Task: estimate the RPBE at r²SCAN's lattice result for a substitutional gallium impurity at the silicon site paired with a hydrogen interstitial defect in low quartz (silicon dioxide) (charge 0, C1 symmetry, local vibrational mode: the only one, mainly a stretch of O-H).
Answer: harmonic wavenumber 3468 1/cm